First-principles data

TiNbS (P4/nmm) was studied in rev-vdW-DF2, where its DOS within ~0.2 eV of E_F equals 0.599 states/eV per atom.

Within PBEsol, L12 Pt3Sn (under +3.6% shear between [110] and [001]) is found to have a DOS within ~0.2 eV of E_F of 0.310 states/eV per atom, an average v_F of 3.015 10⁵ m/s, a strain energy per atom of 4.909 meV/atom and a σ_shear of 2.850 GPa.

Sc3FeIn (Pm-3m) (on the lattice of La3FeIn) was studied in r2SCAN-L, where its DOS within ~0.2 eV of E_F equals 0.953 states/eV per atom, its near-E_F spin polarization equals 7.22 % and its max. atomic spin moment m_s equals 1.260 Bohr magnetons.

Ta4Mo (R-3m) was studied in LAK, where its DOS within ~0.2 eV of E_F equals 0.982 states/eV per atom.

Within TASK, Mn2IrCo2PdGa2 (P-4m2) (under 4 GPa) is found to have a DOS within ~0.2 eV of E_F of 0.382 states/eV per atom, a near-E_F spin polarization of -17.39 % and a max. atomic spin moment m_s of 3.777 Bohr magnetons.

CaRuN3 (Cmcm) (using the CaFeN3 cell parameters) was studied in PBEsol, where its DOS within ~0.2 eV of E_F equals 0.439 states/eV per atom.

Ba2IrO4 (I4/mmm) (biaxial ε_∥ = -1%, (001) plane) was studied in HSE06, where its DOS within ~0.2 eV of E_F equals 0.313 states/eV per atom.

RbTiBr3 (P63/mmc) was studied in r²SCAN, where its DOS within ~0.2 eV of E_F equals 0.535 states/eV per atom and its near-E_F spin polarization equals 80.49 %.

CaAgAs (P-6m2) was studied in r²SCAN, where its DOS within ~0.2 eV of E_F equals 0.098 states/eV per atom.

Au4Cu3 (Immm) was studied in PBEsol, where its DOS within ~0.2 eV of E_F equals 0.259 states/eV per atom, its arithmetic mean of the Voigt and Reuss shear moduli equals 40.41 GPa, its polycrystalline Young's modulus (Hill) equals 112.4 GPa, its ν_H equals 0.391, its polycrystalline longitudinal sound velocity equals 3.766 km/s and its shear sound speed (polycrystalline) equals 1.596 km/s.

Within r²SCAN, Hf4N (Cmce) (at 7.5 GPa) is found to have a DOS within ~0.2 eV of E_F of 0.496 states/eV per atom.

Nb2TiTa2C5 (R3m) (under 4 GPa) was studied in TASK, where its DOS within ~0.2 eV of E_F equals 0.275 states/eV per atom.

Within r²SCAN, PdAuCu3 (C2/c) (under +4.5% shear between [010] and [100]) is found to have a DOS within ~0.2 eV of E_F of 0.292 states/eV per atom, a strain energy per atom of 5.760 meV/atom and a σ_shear of 3.053 GPa.

SrAuAs (P-6m2) was studied in v2-sregTM, where its DOS within ~0.2 eV of E_F equals 0.137 states/eV per atom.

Ta2Zn (Fmmm) ([010] axis strained by +2%, remaining dimensions unchanged) was studied in LDA, where its DOS within ~0.2 eV of E_F equals 0.824 states/eV per atom and its average v_F equals 4.345 10⁵ m/s.

Within PBEsol, Fe3Ni (Immm) is found to have a DOS within ~0.2 eV of E_F of 1.081 states/eV per atom, an average v_F of 2.555 10⁵ m/s, a near-E_F spin polarization of -47.47 %, a max. atomic spin moment m_s of 2.549 Bohr magnetons, a magnetocrystalline anisotropy energy (positive for an easy axis) of -0.003 meV/atom and a uniaxial magnetocrystalline anisotropy constant K_u (positive for easy axis) of -0.050 MJ/m³.